DFT results

compound & case & method & remark & result \\
\hline
gaseous TiOI & name: iodooxotitanium & ωB97M-V//ωB97X-D3(BJ) & not checked against measurements; probably a little low, as the bonds to iodine come out too short & vertical detachment energy of the anion 1.60 eV \\
gaseous AcOnBu & name: butyl acetate & ωB97M-V//ωB97X-D3(BJ) & not checked against measurements; spin-contaminated; not a one-electron transition, so may not be a spectrum's first strong band; the ion is at best metastable & anion vertical detachment energy (anion consists of loosely bound fragments) 3.91 eV \\
gaseous RhI2 & name: rhodium diiodide & ωB97M-V//ωB97X-D3(BJ) & not checked against measurements; probably a little low, as the bonds to iodine come out too short & vertical detachment energy of the anion 3.73 eV \\
gaseous TeH(tBu) & name: (tert-butyl)hydridotellurium & ωB97M-V//ωB97X-D3(BJ) & not checked against measurements; spin-contaminated & anion vertical detachment energy (anion consists of loosely bound fragments) 2.15 eV \\